Task: estimate the result of a mean-field microkinetic model on r2SCAN+rVV10//rev-vdW-DF2 (worse than guessing on published processes) for thermal-mode ALD of Ti5Si3, step 1 TiCl4, step 2 SiH3Cl, on the Ti5Si3(0001) growth surface with both Si and Ti in the terminating layer (doses: 10 Pa for 2 s then 100 Pa for 10 s, with 5 s purges) (remark: this model missed its lab check; some by-products' volatility is assumed; self-limited growth, off the film's composition).
Answer: net growth per cycle (GPC) of Si at 300 °C 0.89 atoms/nm², net growth per cycle (GPC) of Ti at 300 °C 0.45 atoms/nm², net growth per cycle (GPC) of Si at 400 °C 5.5 atoms/nm² and net growth per cycle (GPC) of Ti at 400 °C 2.7 atoms/nm²

Q: What does a mean-field microkinetic model on r2SCAN+rVV10//rev-vdW-DF2 (worse than guessing on published processes) give for the Ti(CH3)Cl3/Si3H8 thermal ALD process for TiSi2 on Si-terminated C49 TiSi2(021) (a < c < b setting) (doses: 10 Pa for 2 s then 100 Pa for 10 s, with 5 s purges) (remark: this model missed its lab check; the model has no sink for the precursor's carbon, so any that stays limits growth; no growth of TiSi2, with solid C favoured; that may be false, as this functional puts deposition too far uphill)?
A: The net growth per cycle (GPC) of Si at 200 °C is 0.00 atoms/nm², the net growth per cycle (GPC) of Ti at 200 °C is 0.00 atoms/nm², the net growth per cycle (GPC) of Si at 300 °C is 0.00 atoms/nm², the net growth per cycle (GPC) of Ti at 300 °C is 0.00 atoms/nm², the net growth per cycle (GPC) of Si at 400 °C is 0.00 atoms/nm² and the net growth per cycle (GPC) of Ti at 400 °C is 0.00 atoms/nm².

Q: What does a mean-field microkinetic model on optB88-vdW//rev-vdW-DF2 (worse than guessing on published processes) give for thermal ALD of ZrSi2 on Si-terminated ZrSi2(021) (axes c < a < b) from ZrCpCl3, then SiH4, then H2 (doses: 10 Pa for 2 s then 100 Pa for 10 s then 100 Pa for 10 s, with 5 s purges) (remark: this model missed its lab check; the model has no sink for the precursor's carbon, so any that stays limits growth; no growth of ZrSi2, with solid SiC favoured; that may be false, as this functional puts deposition too far uphill)?
A: The net growth per cycle (GPC) of Si at 100 °C is 0.00 atoms/nm², the net growth per cycle (GPC) of Zr at 100 °C is 0.00 atoms/nm², the net growth per cycle (GPC) of Si at 200 °C is 0.00 atoms/nm², the net growth per cycle (GPC) of Zr at 200 °C is 0.00 atoms/nm², the net growth per cycle (GPC) of Si at 300 °C is 0.014 atoms/nm² and the net growth per cycle (GPC) of Zr at 300 °C is 0.0071 atoms/nm².

Task: estimate the result of a mean-field microkinetic model on RPBE//rev-vdW-DF2 (worse than guessing on published processes) for thermally activated (plasma-free) ALD of WSi2 on tetragonal WSi2(112) with Si termination, half-cycles in the order WBr5, SiH2I2 (doses: 10 Pa for 2 s then 100 Pa for 10 s, with 5 s purges) (remark: this model missed its lab check; growth from the precursor alone may be false; some by-products' volatility is assumed; saturation is unsure, as dense layers rebuild the surface; no growth of WSi2; that may be false, as this functional puts deposition too far uphill).
Answer: net growth per cycle (GPC) of Si at 200 °C -0.049 atoms/nm² and net growth per cycle (GPC) of W at 200 °C -0.025 atoms/nm²

Task: estimate the result of a mean-field microkinetic model on optB88-vdW//rev-vdW-DF2 (worse than guessing on published processes) for the TiI4/SiH2Cl2 thermal ALD process for TiSi on Si-terminated TiSi(210) (b < c < a setting) (doses: 10 Pa for 2 s then 100 Pa for 10 s, with 5 s purges) (remark: this model missed its lab check; some by-products' volatility is assumed; no growth of TiSi; that may be false, as this functional puts deposition too far uphill).
Answer: net growth per cycle (GPC) of Si at 400 °C 0.15 atoms/nm² and net growth per cycle (GPC) of Ti at 400 °C 0.074 atoms/nm²

Task: estimate the result of a mean-field microkinetic model on RPBE//rev-vdW-DF2 (worse than guessing on published processes) for thermal ALD of TaSi2 on Si-terminated TaSi2(10-12) from TaH3Cp2, then Si3H8 (doses: 10 Pa for 2 s then 100 Pa for 10 s, with 5 s purges) (remark: this model missed its lab check; the model has no sink for the precursor's carbon, so any that stays limits growth; saturation is unsure, as dense layers rebuild the surface; no growth of TaSi2; that may be false, as this functional puts deposition too far uphill).
Answer: net growth per cycle (GPC) of Si at 400 °C 0.00 atoms/nm² and net growth per cycle (GPC) of Ta at 400 °C 0.00 atoms/nm²

Q: What does a mean-field microkinetic model on r2SCAN+rVV10//rev-vdW-DF2 (worse than guessing on published processes) give for the Mo3Si film grown by thermal ALD from sequential MoF5 and SiH3N(CH3)2 exposures, in that order, on Si-terminated Mo3Si(110) (doses: 10 Pa for 2 s then 100 Pa for 10 s, with 5 s purges) (remark: this model missed its lab check; some by-products' volatility is assumed; saturation is unsure, as dense layers rebuild the surface; self-limited growth, off the film's composition, with solid C favoured; the outcome rests on a by-product's vapour pressure, which is very unsure)?
A: The net growth per cycle (GPC) of Si at 200 °C is 8.7 atoms/nm².